First-principles data

Compound & Symmetry & Method & Result \\
\hline
Cu1 Sn3 Sr1 & #107 & r²SCAN & ħω_p 5.08 eV; rms electron group velocity at EF 10.1 ×10⁵ m/s; bulk resistivity × electron mean free path 21.1 ×10⁻¹⁶ Ω m²; minimum plasma frequency 2.22 eV; largest intraband plasma frequency 6.02 eV; ρλ along the most favorable axis 15.6 ×10⁻¹⁶ Ω m² \\
Al1 Fe1 Mn1 & #62 & r²SCAN & ħω_p 2.02 eV; rms electron group velocity at EF 2.47 ×10⁵ m/s; bulk resistivity × electron mean free path 32.4 ×10⁻¹⁶ Ω m²; minimum plasma frequency 0.95 eV; largest intraband plasma frequency 2.80 eV; ρλ along the most favorable axis 17.1 ×10⁻¹⁶ Ω m² \\
Au1 Ga2 Mg8 & #71 & r²SCAN & ħω_p 4.97 eV; rms electron group velocity at EF 8.11 ×10⁵ m/s; bulk resistivity × electron mean free path 17.2 ×10⁻¹⁶ Ω m²; minimum plasma frequency 4.85 eV; largest intraband plasma frequency 5.10 eV; ρλ along the most favorable axis 16.7 ×10⁻¹⁶ Ω m² \\
Ge1 La1 Pt1 Zn2 & #44 & r²SCAN & ħω_p 4.90 eV; rms electron group velocity at EF 6.22 ×10⁵ m/s; bulk resistivity × electron mean free path 13.8 ×10⁻¹⁶ Ω m²; minimum plasma frequency 4.57 eV; largest intraband plasma frequency 5.31 eV; ρλ along the most favorable axis 11.5 ×10⁻¹⁶ Ω m² \\
As1 Ba1 Rh1 & #198 & r2SCAN+rVV10 & ħω_p 2.25 eV; rms electron group velocity at EF 4.32 ×10⁵ m/s; bulk resistivity × electron mean free path 42.6 ×10⁻¹⁶ Ω m² \\
Np2 Rb3 Te6 Tl1 & #12 & r2SCAN+rVV10 & ħω_p 1.15 eV; rms electron group velocity at EF 2.63 ×10⁵ m/s; bulk resistivity × electron mean free path 120 ×10⁻¹⁶ Ω m²; minimum plasma frequency 0.12 eV; largest intraband plasma frequency 1.46 eV; ρλ along the most favorable axis 75.5 ×10⁻¹⁶ Ω m² \\
Au5 Cu4 Pd2 & #2 & r²SCAN & ħω_p 6.29 eV; rms electron group velocity at EF 8.97 ×10⁵ m/s; bulk resistivity × electron mean free path 11.6 ×10⁻¹⁶ Ω m²; minimum plasma frequency 5.44 eV; largest intraband plasma frequency 6.91 eV; ρλ along the most favorable axis 9.84 ×10⁻¹⁶ Ω m² \\
Rh1 Ru1 Sc6 & #139 & r²SCAN & ħω_p 2.11 eV; rms electron group velocity at EF 2.54 ×10⁵ m/s; bulk resistivity × electron mean free path 30.8 ×10⁻¹⁶ Ω m²; minimum plasma frequency 2.08 eV; largest intraband plasma frequency 2.13 eV; ρλ along the most favorable axis 30.1 ×10⁻¹⁶ Ω m² \\
C2 Sc3 Sn2 Zr1 & #156 & r²SCAN & ħω_p 4.16 eV; rms electron group velocity at EF 5.38 ×10⁵ m/s; bulk resistivity × electron mean free path 19.6 ×10⁻¹⁶ Ω m²; minimum plasma frequency 1.09 eV; largest intraband plasma frequency 5.04 eV; ρλ along the most favorable axis 13.5 ×10⁻¹⁶ Ω m² \\
Au8 Ga1 Zn5 & #82 & r²SCAN & ħω_p 6.07 eV; rms electron group velocity at EF 9.20 ×10⁵ m/s; bulk resistivity × electron mean free path 12.9 ×10⁻¹⁶ Ω m²; minimum plasma frequency 5.99 eV; largest intraband plasma frequency 6.12 eV; ρλ along the most favorable axis 12.9 ×10⁻¹⁶ Ω m² \\
Mg2 Rh1 Zn1 & #6 & r²SCAN & ħω_p 4.26 eV; rms electron group velocity at EF 6.02 ×10⁵ m/s; bulk resistivity × electron mean free path 17.9 ×10⁻¹⁶ Ω m²; minimum plasma frequency 3.25 eV; largest intraband plasma frequency 5.04 eV; ρλ along the most favorable axis 13.4 ×10⁻¹⁶ Ω m² \\
Al9 Fe2 Sr1 & #191 & r²SCAN & ħω_p 2.50 eV; rms electron group velocity at EF 3.19 ×10⁵ m/s; bulk resistivity × electron mean free path 29.5 ×10⁻¹⁶ Ω m²; minimum plasma frequency 2.04 eV; largest intraband plasma frequency 2.71 eV; ρλ along the most favorable axis 26.9 ×10⁻¹⁶ Ω m² \\
Ag5 Rh1 Y6 & #65 & r²SCAN & ħω_p 4.13 eV; rms electron group velocity at EF 4.80 ×10⁵ m/s; bulk resistivity × electron mean free path 14.9 ×10⁻¹⁶ Ω m²; minimum plasma frequency 3.73 eV; largest intraband plasma frequency 4.54 eV; ρλ along the most favorable axis 12.8 ×10⁻¹⁶ Ω m² \\
Dy2FeGa8 & P4/mmm & r²SCAN & ħω_p 3.72 eV; rms electron group velocity at EF 5.52 ×10⁵ m/s; bulk resistivity × electron mean free path 21.1 ×10⁻¹⁶ Ω m²; minimum plasma frequency 3.59 eV; largest intraband plasma frequency 3.79 eV; ρλ along the most favorable axis 20.3 ×10⁻¹⁶ Ω m² \\
Ga7 Mg12 Sr2 & #147 & r²SCAN & ħω_p 3.53 eV; rms electron group velocity at EF 4.66 ×10⁵ m/s; bulk resistivity × electron mean free path 20.2 ×10⁻¹⁶ Ω m²; minimum plasma frequency 2.76 eV; largest intraband plasma frequency 4.71 eV; ρλ along the most favorable axis 12.5 ×10⁻¹⁶ Ω m² \\
Co1 Ni7 Si8 & #2 & r²SCAN & ħω_p 3.87 eV; rms electron group velocity at EF 5.23 ×10⁵ m/s; bulk resistivity × electron mean free path 18.6 ×10⁻¹⁶ Ω m²; minimum plasma frequency 3.55 eV; largest intraband plasma frequency 4.30 eV; ρλ along the most favorable axis 16.6 ×10⁻¹⁶ Ω m² \\